pristine (0001) facet of Ru, ordered monolayer of the alkyne C6H10 (R-C≡CH → RCC* + ½ H2, R = butyl), areal density 3.97 nm⁻², 1-molecule supercell
functional: r2SCAN+rVV10 on rev-vdW-DF2 geometries
remark: not checked against measurements
grafting energy per molecule from the vapour onto the ungrafted surface (favourable when negative): -3.02 eV
φ (uncoated substrate): 5.16 eV

clean (110) surface of tungsten, 1-hexene adsorbed, cell footprint 1.13 nm²
functional: r2SCAN+rVV10
adsorption energy for molecular (undissociated) adsorption, negative if favorable: -2.50 eV